| crystal | case | theory | remark | isotropic ¹¹⁵In hyperfine coupling [MHz] | principal ¹¹⁵In hyperfine value (smallest in size) [MHz] | principal ¹¹⁵In hyperfine value (middle in size) [MHz] | principal ¹¹⁵In hyperfine value (largest in size) [MHz] |
|---|---|---|---|---|---|---|---|
| a-InGaZnO₄ | In atom (neighbours O at 2.16, 2.17, 2.18, 2.19, 2.21 and 2.21 Å; nearest metal Ga at 2.96 Å; 3.85 Å from the defect) at interstitial H (charge 0; as H on metal; nearest metals Zn at 1.8 Å, Zn at 2.3 Å, In at 3.2 Å, Ga at 3.2 Å and In at 3.3 Å) | HSE06 on r²SCAN geometries | a learned potential made the glass; the structure isn't a minimum in HSE06; this method's Ga and In couplings were 30 to 70% too small in two measured radicals; the isotropic part lacks core polarization; this form is never the stable one in HSE06 | -15.2 | -14.8 | -15.3 | -15.5 |